First-principles data

LDA run on wurtzite Al0.75Sc0.25N with Hf on 4.17% of the cation sites and C on 4.17% of the anion sites, stress-free, one quasi-random Al34Sc12Hf2C2N46 cell, uniform polarization reversal through the layered hexagonal structure (remark: the same calculation in r2SCAN+rVV10 missed its lab check; real films switch at far lower fields) finished: intrinsic E_c from the steepest slope of the path (forward) = 10.2 MV/cm, homogeneous-switching coercive field from the path's steepest slope, backward = 11.0 MV/cm
ωB97M-V/SMD//B3LYP-D4 run on intermediate (INT) along the aqueous-phase pathway for Al–N bond breaking by F⁻ in the Al(OH)F(H2O)-NHAl(OH)2(H2O) cluster model of AlN, 3 further explicit waters, etchant at 1 mol/L, a path on which the metal first binds the new group; at this point: with the bond whole and a new group other than water on the metal finished: Wiberg bond order between the central Al and the leaving N = 0.44, IAO charge on the central Al atom = 1.53 e, IAO partial charge of the leaving nitrogen atom = -1.06 e
ωB97M-V/SMD//B3LYP-D4 run on the first transition state in the aqueous oxidation of the Si-H bond of SiH(SiH3)F-H (a cluster model of silicon) by H2O2, 3 further explicit waters, etchant at 1 mol/L, multistep oxidation; at this point: Si-O forms and H transfer finished: Wiberg bond order between the central Si and the leaving H = 0.89, IAO charge on the central Si atom = 0.92 e, IAO partial charge of the leaving hydrogen atom = -0.19 e, Si-O Wiberg bond order (forming bond) = 0.36
r²SCAN run on BP (F-43m) with Be on 6.25% of the B sites (2.7×10²¹ cm⁻³), periodic array of neutral dopants, at the undoped r2SCAN lattice, no spin-orbit coupling (remark: not checked against measurements; the Fermi level is uncertain) finished: penetration of the Fermi level into the valence band = 0.505 eV, CBM position above E_F = 1.826 eV
r²SCAN run on hexagonal GaN, Ga-site Si neighboring Ga-site Zn, in its lowest form at each charge (remark: not checked against measurements) finished: defect relaxation volume for q = 0 = -4.0 Å3, biaxial strain coefficient of the formation energy, (001) plane, tensile strain positive, charge state q = 0 = 71 meV/%, rate of change of the formation energy with uniaxial-stress tensile strain along [100], q = 0, lowest value over orientations = 17 meV/%, rate of change of the formation energy with uniaxial-stress tensile strain along [100], q = 0, highest value over orientations = 28 meV/%
r2SCAN+rVV10 run on bare Cu2O(111), reaction AlMe3 → AlMe2* + Me* (dissociative adsorption), 1.24 nm² cell (remark: includes a rearrangement of the surface; the reference surface relaxed to a lower form) finished: vibrational zero-point contribution to the adsorption energy ΔE_ads in the pre-reaction complex = 0.00 eV
ωB97M-V/SMD//B3LYP-D4 run on aqueous cleavage of the Si-Sb bond of SiH2(OH)-SbH2 (a cluster model of antimony-doped silicon) by HF2⁻ with NH4⁺, 3 further explicit waters, etchant at 1 mol/L, its parts already together, associative path (remark: this method missed its lab check) finished: electronic energy of the entrance-channel complex relative to the separated-reactant asymptote = -27.6 kJ/mol, electronic energy of the first transition state (Si-F bond formation) relative to the separated reactants = -13.0 kJ/mol, E_el(INT1, adduct) − E_el(separated reactants) = -22.9 kJ/mol, electronic energy of TS2 (Si-Sb bond cleavage) relative to the separated reactants = -16.9 kJ/mol, electronic energy of the bond-cleaved second intermediate (new substituent at the center) measured from the reactants at infinite separation = -21.5 kJ/mol, electronic energy of TS3 (H transfer) relative to the separated reactants = -21.9 kJ/mol
r2SCAN ΔSCF run on InGaZnO4 (amorphous, quench rate = 3 K/ps), metal atom (of those within 4 Å) whose 1s level changes most at an O vacancy (charge +2) (remark: not checked against measurements; a learned potential made the glass; some sites include a lasting rearrangement of the glass) finished: 1-standard-deviation spread of the In 3d XPS chemical shift over the 15 sites at which that atom is indium = 0.26 eV, 1-standard-deviation spread of the Zn 2p XPS chemical shift over the 12 sites at which that atom is zinc = 0.31 eV
PBEsol on HSE06 geometries run on wurtzite AlN (P6_3mc, #186), Al-site Mg neighboring Al-site Zn, charge 0, spin 1, about Cs symmetry, nucleus: Al with 4 N at 1.84 to 1.92 Å, 3.84 Å from the atom with the most spin, mean of 2 alike (remark: the isotropic part lacks core polarization) finished: isotropic hyperfine parameter a for ²⁷Al = -7.72 MHz, b(²⁷Al) = (A_∥ − A_iso)/2 = 0.28 MHz
BEEF-vdW on rev-vdW-DF2 geometries run on bare Al(111), ordered monolayer of C6H6O (R-OH → RO* + ½ H2, R = phenyl), 3.63 molecules per nm², 1 per cell (remark: not checked against measurements; a thicker slab binds a little more weakly) finished: grafting energy per molecule from the vapour onto the ungrafted surface (favourable when negative) = -1.18 eV
harmonic transition-state theory on RPBE//rev-vdW-DF2 run on formation of Mo(HCl)(NH2)Cl4* from Mo(NH3)Cl5* on the Mo/N-terminated (001) surface of β-Mo2N (remark: only an estimate, as no saddle converged) finished: decadic logarithm of the forward rate coefficient in s⁻¹ at 200 °C = -5.4, decadic logarithm of the forward rate coefficient in s⁻¹ at 300 °C = -2.3, decadic logarithm of the forward rate coefficient in s⁻¹ at 400 °C = -0.1, log10 of the reverse rate constant in s⁻¹ at 300 °C = 6.7
PBE0-D3(BJ) on r2SCAN+rVV10 geometries run on Zr2Al2O7 glass, reaction Zr-O + H2 → Zr-H + H-O of one molecule with one Zr-O bond, at one 2.12 Å bond picked for a low transition state, with the attacked Zr bonded to 6 O, and the leaving O to 2 Al and 1 Zr at angles of 108° and 130° to the bond (remark: the same calculation in r2SCAN+rVV10 missed its lab check on reaction energies; a learned potential made the glass; other bonds change too; the search is unsure in glasses with a metal; the attacked bond doesn't fully break) finished: reaction energy relative to the gas-phase molecule and the pristine glass (negative = exothermic) = 1.05 eV
r2SCAN+rVV10//rev-vdW-DF2 run on SiH3SiH2SiH2 on Si-terminated PtSi(011) (cell axes b < a < c) pre-covered with 15.8 Si/nm², 1.58 nm² cell (remark: the same calculation in rev-vdW-DF2 missed its lab check on clean surfaces; the surface itself rearranges; the layer rearranges into a lower form than its reference; the search may have missed a lower arrangement of the layer) finished: formation energy (reference species: SiH4(g), H2(g)) = -1.03 eV, change in adsorbate binding energy from the clean surface (positive = weakened, negative = strengthened) = 0.16 eV
PBEsol on HSE06 geometries run on baddeleyite (ZrO2), Zr-site Ti neighboring Zr-site Y, charge 0, spin 1/2, about C1 symmetry, nucleus: Zr with 7 O at 2.01 to 2.35 Å, 2.19 Å from the atom with the most spin (remark: a lower, rearranged state exists; the isotropic part is numerically unsure by about 3 MHz; the isotropic part lacks core polarization) finished: isotropic hyperfine parameter a for zirconium-91 = 8.22 MHz
PBE0-D3(BJ) on r2SCAN+rVV10 geometries run on porous methylated silica glass (SiCOH) containing two CH3 groups per three Si (modeled by Si27C18O45H54), reaction Si-CH3 + CH3OH → Si-OCH3 + CH4 of one molecule with one Si-CH3 bond, at one 1.84 Å bond picked for a low transition state, with the attacked Si bonded to 3 O and 1 C, and the leaving C to 3 H and 1 Si at angles of 110°, 111° and 111° to the bond (remark: the glass is a bond-switching model) finished: theoretical electronic gap of the cell at k = 0 before the gas molecule enters = 7.70 eV, theoretical HOMO–LUMO gap of the reactant-complex cell at Γ = 6.78 eV, theoretical zone-center band gap of the transition-state supercell = 6.66 eV, theoretical Γ-point band gap of the product supercell = 7.53 eV
r²SCAN run on amorphous indium zinc oxide with an atomic In:Zn ratio of 1:2, Zn atom (with a share of the trapped electrons; neighbours O at 2.00, 2.00 and 2.15 Å; nearest metal Zn at 2.35 Å; 3.92 Å from the defect) at interstitial H (charge -1; as a hydroxyl; nearest metals Zn at 2.2 Å, In at 2.5 Å, Zn at 2.5 Å, Zn at 2.6 Å and Zn at 2.7 Å) (remark: not checked against measurements; a learned potential made the glass; it may ionize in a larger cell; metals trap two of the electrons, and in HSE06 such forms are almost never as stable as charge +1; includes a lasting rearrangement of the glass; without the cell's charged background, about 0.2 eV higher per unit of positive charge; with the core hole its sign may differ) finished: initial-state Zn 1s binding energy relative to the average for zinc in the defect-free film = 0.86 eV, Zn 1s binding energy shift in the initial-state approximation, relative to the same atom without the defect = 0.56 eV
ωB97M-V with measured sublimation enthalpies and rev-vdW-DF2's formation energy of the solid run on reaction Ru(EtCp)2(g) + 5/6 [AlH(CH3)2]3(g) → RuAl(s) + 3/2 AlH2(CH3)(g) + 2 cyclo[C(CHCH3)CHCHCHCH](g) + 7/4 C2H4(g) + 5/2 H2(g) (remark: this method missed its lab check) finished: change in enthalpy on reaction, ΔH, at 298 K = 5.42 eV
harmonic transition-state theory on optB88-vdW//rev-vdW-DF2 run on decomposition of CH3CH(CH3)OH* to CH3C(CH3)OH* + H* on the (0001) surface of ruthenium precovered with ethylbenzene at 1.3 molecules per square nanometer, 1.59 nm² cell, PhEt: ethylbenzene (remark: the same calculation in rev-vdW-DF2 missed its lab check on clean surfaces' barriers; may be too fast, as any rise to the separated fragments isn't counted) finished: decadic logarithm of the forward rate coefficient in s⁻¹ at 200 °C = 4.5, decadic logarithm of the forward rate coefficient in s⁻¹ at 300 °C = 5.8, decadic logarithm of the forward rate coefficient in s⁻¹ at 400 °C = 6.8
HSE run on beta-Ga2O3 (C2/m), C on O's site next to Sn on Ga's site, charge 0, spin 1/2, on the Ga site with 6 O at a mean 2.00 Å and the O site with 3 Ga at a mean 1.87 Å, about Cs symmetry (remark: this charge is never the stable one) finished: total spin population on the C atoms = 0.82 electrons, total spin population on the Ga atoms = 0.02 electrons, total spin population on the O atoms = 0.15 electrons, total spin population on the Sn atoms = 0.01 electrons
r2SCAN+rVV10 run on hydroxylated α-cristobalite SiO2(101) (single silanols, 4.9 OH/nm²), reaction O-Zr(NMe2)3* + N2H4 → O-Zr(NMe2)2(NHNH2)* + HNMe2 (co-reactant's ligand exchange; following O-H* + Zr(NMe2)4 → O-Zr(NMe2)3* + HNMe2; the grafted Zr is bonded to one O and one OH of the surface), 1.63 nm² cell (remark: the starting surface has a lower form; charges from the smooth valence density) finished: effective Bader charge at the TS geometry of the Zr atom taking part in the reaction = 2.49 e, effective Bader charge at the TS geometry of the H atom taking part in the reaction = 0.47 e
r²SCAN run on amorphous indium gallium oxide with an atomic In:Ga ratio of 2:1, In atom (bonded to 6 O at 2.03 to 2.28 Å), defect-free, quenched sample 8 (remark: such values missed their lab check, which had only other elements; a learned potential made the glass) finished: indium-115 quadrupolar coupling C_Q = -241 MHz, EFG asymmetry parameter η = 0.62
HSE run on ordered Hf0.5Zr0.5O2 (P2_1, #4), Hf-site Ce, an ordered alloy (remark: not checked against measurements) finished: zero-phonon line (ZPL) for hole capture at q = -1 = 3.47 eV, reorganisation energy λ for hole capture by a centre of charge -1 = 0.99 eV, mean phonon energy of the q → q + 1 hole-capture transition with q = -1 = 75 meV, HR factor S, lower limit (h⁺ capture, charge state -1) = 13.3, classical barrier for nonradiative hole capture in charge state -1 = 1.55 eV, luminescence band maximum for radiative capture of a hole by the defect with charge -1 = 2.48 eV
LAK on r2SCAN geometries run on amorphous oxide with a metal composition of In:Ga:Zn = 1:4:1, Ga atom (bonded to 4 O; 3.21 Å from the defect) at an O vacancy (charge +2; the missing O was bonded to 3 Ga; nearest metals Ga at 1.6 Å, Ga at 2.3 Å, Ga at 3.0 Å, Ga at 3.2 Å and Ga at 3.3 Å) (remark: such values missed their lab check; a learned potential made the glass; includes a lasting rearrangement of the glass) finished: ⁷¹Ga QCC (C_Q) = 13.0 MHz
RPBE//rev-vdW-DF2 run on SiCl4* dissociation to SiCl3* + Cl* over F-precovered (13.2 nm⁻²), Si-terminated C54-TiSi2(111), 1.36 nm² cell (remark: the surface itself rearranges; the layer rearranges into a lower form than its reference; the layer has a lower arrangement that the search missed; the barrier may be too high, as the path starts above the reactants' lowest state; counts from the reactant's rearranged layer; the top may be too high, as its layer is in a higher form than the reactant's; the search may have missed a lower arrangement of the layer; may include a further rebuilding of the surface; the layer is metastable; the reactant is unbound in this method, so this means little) finished: intrinsic activation energy of the surface step, from the adsorbed reactant = 3.76 eV